{"formula": "ordered PbSe0.5Te0.5", "sg": "R-3m", "case": "(11-20) surface, film thickness 9.0 Å", "xc": "RPBE", "remark": "doubtful: it includes the strain energy of another functional's geometry", "specific surface energy [J/m2]": 0.12}
{"formula": "Ni2InSb", "sg": "Pmn2_1", "case": "(100) surface, film thickness 7.7 Å", "xc": "LDA", "remark": "doubtful: it includes the strain energy of another functional's geometry", "specific surface energy [J/m2]": 1.38}